Simulation summary

compound & space group & functional & result \\
\hline
SmY$_3$V$_4$O$_{16}$ & No. 21 & r²SCAN & b-axis hole mass m$_h$,b 3.5 m₀; m$_h$* along c 4.0 m₀; hole effective mass along a 7.2 m₀ \\
Mg3(TeO3)2Br2 & C2/m & r2SCAN+rVV10 & m*$_h$ (∥ [101]) 2.4 m₀; b-axis hole mass m$_h$,b 4.9 m₀; effective hole mass 11° away from the [10$\bar{1}$] direction 6.0 m₀ \\
BiInSeS$_2$ & No. 11 & r2SCAN+rVV10 & b-axis hole mass m$_h$,b 0.96 m₀; hole band mass in a direction inclined at 2° to [001] 1.1 m₀; effective hole mass along a direction tilted 2° from the normal to the b–c plane 1.9 m₀ \\
CaMg$_3$O$_4$ & No. 65 & r²SCAN & hole effective mass along a 0.89 m₀; b-axis hole mass m$_h$,b 3.2 m₀; m$_h$* along c 3.2 m₀ \\